[r²SCAN shifted to the HSE06 gap] Sc3AsO7 [C2221]: onset of direct absorption at 1 per μm = 5.62 eV, computed onset above band gap = 0.56 eV, onset of direct absorption at 10 per μm = 6.13 eV, direct absorption at 589 nm = 0.00 per μm, efficiency of an ideal solar cell 0.5 μm thick by direct absorption = 0.0 %
[r²SCAN+rVV10 shifted to the HSE06 gap] Sr₃SnBr₈ [#21]: onset of direct absorption at 1 per μm = 4.39 eV, computed onset above band gap = 0.17 eV, onset of direct absorption at 10 per μm = 4.41 eV, direct absorption at 589 nm = 0.00 per μm, efficiency of an ideal solar cell 0.5 μm thick by direct absorption = 0.0 %
[r²SCAN+U shifted to the HSE06 gap] CsNiNbO₂F₄ [#5]: onset of direct absorption at 1 per μm = 4.72 eV, computed onset above band gap = 0.18 eV, onset of direct absorption at 10 per μm = 5.28 eV, direct absorption at 589 nm = 0.00 per μm, efficiency of an ideal solar cell 0.5 μm thick by direct absorption = 0.0 %
[r²SCAN shifted to the HSE06 gap] Na₂InGaF₆ [#146]: onset of direct absorption at 1 per μm = 4.72 eV, computed onset above band gap = 0.31 eV, onset of direct absorption at 10 per μm = 4.93 eV, direct absorption at 589 nm = 0.00 per μm, efficiency of an ideal solar cell 0.5 μm thick by direct absorption = 0.0 %
[r²SCAN+U+rVV10 shifted to the HSE06 gap] VCl3 [P-1]: onset of direct absorption at 1 per μm = 2.88 eV, computed onset above band gap = 0.03 eV, onset of direct absorption at 10 per μm = 3.12 eV, direct absorption at 589 nm = 0.00 per μm, efficiency of an ideal solar cell 0.5 μm thick by direct absorption = 4.2 %
[r²SCAN shifted to the HSE06 gap] K₃ErSi₂O₇ [#193] (remark: 4f levels left out): onset of direct absorption at 1 per μm = 6.41 eV, computed onset above band gap = 1.03 eV, onset of direct absorption at 10 per μm = 7.28 eV, direct absorption at 589 nm = 0.00 per μm, efficiency of an ideal solar cell 0.5 μm thick by direct absorption = 0.0 %
[r²SCAN+U shifted to the HSE06 gap] Ba₃MnTa₂O₉ [#164]: onset of direct absorption at 1 per μm = 3.96 eV, computed onset above band gap = 0.43 eV, onset of direct absorption at 10 per μm = 5.27 eV, direct absorption at 589 nm = 0.00 per μm, efficiency of an ideal solar cell 0.5 μm thick by direct absorption = 0.1 %
[r²SCAN+U+rVV10 shifted to the HSE06 gap] MnMoTeO₆ [#18]: onset of direct absorption at 1 per μm = 3.36 eV, computed onset above band gap = 0.11 eV, onset of direct absorption at 10 per μm = 4.38 eV, direct absorption at 589 nm = 0.00 per μm, efficiency of an ideal solar cell 0.5 μm thick by direct absorption = 1.9 %
[r²SCAN shifted to the HSE06 gap] CsMgScF₆ [#74]: onset of direct absorption at 1 per μm = 8.88 eV, computed onset above band gap = 0.31 eV, onset of direct absorption at 10 per μm = 9.55 eV, direct absorption at 589 nm = 0.00 per μm, efficiency of an ideal solar cell 0.5 μm thick by direct absorption = 0.0 %
[r²SCAN+rVV10 shifted to the HSE06 gap] CdC₂H₃PO₃·H₂O [#31]: onset of direct absorption at 1 per μm = 5.50 eV, computed onset above band gap = 0.03 eV, onset of direct absorption at 10 per μm = 5.58 eV, direct absorption at 589 nm = 0.00 per μm, efficiency of an ideal solar cell 0.5 μm thick by direct absorption = 0.0 %
[r²SCAN+rVV10 shifted to the HSE06 gap] NaClO₄·2H₂O [#2]: onset of direct absorption at 1 per μm = 8.16 eV, computed onset above band gap = 0.58 eV, onset of direct absorption at 10 per μm = 9.47 eV, direct absorption at 589 nm = 0.00 per μm, efficiency of an ideal solar cell 0.5 μm thick by direct absorption = 0.0 %
[r²SCAN+rVV10 shifted to the HSE06 gap] Cs3Rb2NaBr6 [C2/m]: onset of direct absorption at 1 per μm = 5.41 eV, computed onset above band gap = 0.03 eV, onset of direct absorption at 10 per μm = 6.17 eV, direct absorption at 589 nm = 0.00 per μm, efficiency of an ideal solar cell 0.5 μm thick by direct absorption = 0.0 %
[r²SCAN shifted to the HSE06 gap] Cs₂Li₂PuO₄ [#12]: onset of direct absorption at 1 per μm = 3.61 eV, computed onset above band gap = 0.15 eV, onset of direct absorption at 10 per μm = 4.96 eV, direct absorption at 589 nm = 0.00 per μm, efficiency of an ideal solar cell 0.5 μm thick by direct absorption = 0.5 %
[r²SCAN+rVV10 shifted to the HSE06 gap] Ra₂OBrF [#156]: onset of direct absorption at 1 per μm = 4.36 eV, computed onset above band gap = 0.71 eV, onset of direct absorption at 10 per μm = 5.01 eV, direct absorption at 589 nm = 0.00 per μm, efficiency of an ideal solar cell 0.5 μm thick by direct absorption = 0.0 %
[r²SCAN+rVV10 shifted to the HSE06 gap] Cs₂GaAlSe₄ [#5]: onset of direct absorption at 1 per μm = 3.98 eV, computed onset above band gap = 0.34 eV, onset of direct absorption at 10 per μm = 4.25 eV, direct absorption at 589 nm = 0.00 per μm, efficiency of an ideal solar cell 0.5 μm thick by direct absorption = 0.1 %
[r²SCAN shifted to the HSE06 gap] TbScGe₂O₇ [#5] (remark: 4f levels left out): onset of direct absorption at 1 per μm = 5.94 eV, computed onset above band gap = 0.07 eV, onset of direct absorption at 10 per μm = 6.76 eV, direct absorption at 589 nm = 0.00 per μm, efficiency of an ideal solar cell 0.5 μm thick by direct absorption = 0.0 %
[r²SCAN shifted to the HSE06 gap] Li₃In(AsO₄)₂ [#12]: onset of direct absorption at 1 per μm = 5.08 eV, computed onset above band gap = 0.60 eV, onset of direct absorption at 10 per μm = 5.90 eV, direct absorption at 589 nm = 0.00 per μm, efficiency of an ideal solar cell 0.5 μm thick by direct absorption = 0.0 %
[r²SCAN+U+rVV10 shifted to the HSE06 gap] NaCaVCl₆ [#163]: onset of direct absorption at 1 per μm = 3.09 eV, computed onset above band gap = 0.11 eV, onset of direct absorption at 10 per μm = 4.00 eV, direct absorption at 589 nm = 0.00 per μm, efficiency of an ideal solar cell 0.5 μm thick by direct absorption = 1.8 %
[r²SCAN+rVV10 shifted to the HSE06 gap] RbLiLa₂S₄ [#63]: onset of direct absorption at 1 per μm = 3.31 eV, computed onset above band gap = 0.48 eV, onset of direct absorption at 10 per μm = 3.57 eV, direct absorption at 589 nm = 0.00 per μm, efficiency of an ideal solar cell 0.5 μm thick by direct absorption = 2.2 %
[r²SCAN+U shifted to the HSE06 gap] Mg₂Mn₃O₈ [#166]: onset of direct absorption at 1 per μm = 3.68 eV, computed onset above band gap = 0.09 eV, onset of direct absorption at 10 per μm = 3.99 eV, direct absorption at 589 nm = 0.00 per μm, efficiency of an ideal solar cell 0.5 μm thick by direct absorption = 0.6 %
[r²SCAN shifted to the HSE06 gap] MgZn₂TeO₆ [#15]: onset of direct absorption at 1 per μm = 3.95 eV, computed onset above band gap = 0.10 eV, onset of direct absorption at 10 per μm = 4.67 eV, direct absorption at 589 nm = 0.00 per μm, efficiency of an ideal solar cell 0.5 μm thick by direct absorption = 0.0 %
[r²SCAN+U shifted to the HSE06 gap] BaMn(SO4)2 [R-3]: onset of direct absorption at 1 per μm = 7.41 eV, computed onset above band gap = 1.10 eV, onset of direct absorption at 10 per μm = 8.07 eV, direct absorption at 589 nm = 0.00 per μm, efficiency of an ideal solar cell 0.5 μm thick by direct absorption = 0.0 %
[r²SCAN+rVV10 shifted to the HSE06 gap] Cs₅InBr₆ [#12]: onset of direct absorption at 1 per μm = 4.54 eV, computed onset above band gap = 0.01 eV, onset of direct absorption at 10 per μm = 4.64 eV, direct absorption at 589 nm = 0.00 per μm, efficiency of an ideal solar cell 0.5 μm thick by direct absorption = 0.0 %
[r²SCAN shifted to the HSE06 gap] Mg₄MnS₅ [#12]: onset of direct absorption at 1 per μm = 3.80 eV, computed onset above band gap = 0.35 eV, onset of direct absorption at 10 per μm = 4.87 eV, direct absorption at 589 nm = 0.00 per μm, efficiency of an ideal solar cell 0.5 μm thick by direct absorption = 0.3 %
[r²SCAN shifted to the HSE06 gap] AgSO₃F [#4]: onset of direct absorption at 1 per μm = 5.47 eV, computed onset above band gap = 1.07 eV, onset of direct absorption at 10 per μm = 8.07 eV, direct absorption at 589 nm = 0.00 per μm, efficiency of an ideal solar cell 0.5 μm thick by direct absorption = 0.0 %
[r²SCAN+rVV10 shifted to the HSE06 gap] RbKTl₂I₄ [#10]: onset of direct absorption at 1 per μm = 4.03 eV, computed onset above band gap = 0.27 eV, onset of direct absorption at 10 per μm = 4.51 eV, direct absorption at 589 nm = 0.00 per μm, efficiency of an ideal solar cell 0.5 μm thick by direct absorption = 0.1 %
[r²SCAN+rVV10 shifted to the HSE06 gap] HgAlBr₄ [#2]: onset of direct absorption at 1 per μm = 3.47 eV, computed onset above band gap = 0.14 eV, onset of direct absorption at 10 per μm = 3.50 eV, direct absorption at 589 nm = 0.00 per μm, efficiency of an ideal solar cell 0.5 μm thick by direct absorption = 1.4 %
[r²SCAN+U shifted to the HSE06 gap] Tutton salt Cs₂Ni(SO₄)₂·6H₂O: onset of direct absorption at 1 per μm = 6.61 eV, computed onset above band gap = 0.25 eV, onset of direct absorption at 10 per μm = 8.98 eV, direct absorption at 589 nm = 0.00 per μm, efficiency of an ideal solar cell 0.5 μm thick by direct absorption = 0.0 %
[r²SCAN shifted to the HSE06 gap] TlAlSn2F8 [P-1]: onset of direct absorption at 1 per μm = 4.48 eV, computed onset above band gap = 0.23 eV, onset of direct absorption at 10 per μm = 4.78 eV, direct absorption at 589 nm = 0.00 per μm, efficiency of an ideal solar cell 0.5 μm thick by direct absorption = 0.0 %
[r²SCAN+rVV10 shifted to the HSE06 gap] Ca₂PoI₂ [#164]: onset of direct absorption at 1 per μm = 3.63 eV, computed onset above band gap = 0.60 eV, onset of direct absorption at 10 per μm = 3.72 eV, direct absorption at 589 nm = 0.00 per μm, efficiency of an ideal solar cell 0.5 μm thick by direct absorption = 0.6 %
[r²SCAN+rVV10 shifted to the HSE06 gap] Mg(XeF₂)₂(AsF₆)₂ [#55]: onset of direct absorption at 1 per μm = 5.21 eV, computed onset above band gap = 0.05 eV, onset of direct absorption at 10 per μm = 6.96 eV, direct absorption at 589 nm = 0.00 per μm, efficiency of an ideal solar cell 0.5 μm thick by direct absorption = 0.0 %
[r²SCAN shifted to the HSE06 gap] LaH₂At [#59]: onset of direct absorption at 1 per μm = 3.06 eV, computed onset above band gap = 0.28 eV, onset of direct absorption at 10 per μm = 3.25 eV, direct absorption at 589 nm = 0.00 per μm, efficiency of an ideal solar cell 0.5 μm thick by direct absorption = 3.5 %